crystal & case & method & remark & result \\
\hline
F/Si(100)-(2×1) (two F per dimer, one on each atom) & recoil ejection of SiF from the surface, kick 25° from the outward normal at a random open azimuth to the group SiF as a whole, which has 3 Si-Si bonds to the surface and whose Si lies 1.51 Å below the highest atom, 1.18 nm² cell at 0 K & HSE06 on r2SCAN geometries & the same calculation in r2SCAN missed its lab check on differences between elements' cohesive energies & ΔE for removal of neutral SiF to infinity (all atoms frozen) 6.29 eV \\
c-boron nitride & point defect H_N, charge +1, 1 unpaired electron, no free-carrier scattering, 1e20 defects/cm³ & HSE06 (partly with r2SCAN force constants) + T-matrix and Boltzmann transport & the same calculation in r2SCAN missed its lab check on dopants that give free carriers; the defect's scattering is probably a little low; leaves out scattering by the defect's spin or reorientation; from a small supercell, whose images affect the defect strongly & lattice thermal conductivity at room temperature with a boundary scattering length of 20 nm 51.3 W/(m K); lattice thermal conductivity at room temperature with a boundary scattering length of 100 nm 109 W/(m K); lattice thermal conductivity at room temperature with a boundary scattering length of 1000 nm 177 W/(m K) \\
a-HfO2 with a surface OH coverage of 6.7 per nm² & reaction C2H5* → C2H4 + H* at a full inhibitor layer of iodoethane (bound by EtI → C2H5* + I*; 1.7 per nm²), 1.19 nm² cell & rev-vdW-DF2//r2SCAN+rVV10 & r2SCAN+rVV10 missed its lab check on layers' densities and losses; one patch of a glass that a learned potential made & activation energy 1.92 eV; ΔE_rxn to the adsorbed products 1.02 eV; ΔE_rxn to the separated products 1.45 eV; by-product desorption energy 0.44 eV \\
zinc-blende GeSi & point defect C_i, an ordered alloy, charge -1, spin 1/2, about Cs symmetry, nucleus: Si with 1 C at 1.78 Å and 3 Ge at 2.37 to 2.49 Å, 3.07 Å from the atom with the most spin & PBEsol on HSE06 geometries & the isotropic part lacks core polarization & isotropic HFCC of ²⁹Si -68.4 MHz; silicon-29 dipolar hyperfine coupling constant (A∥ − A_iso)/2 -0.89 MHz \\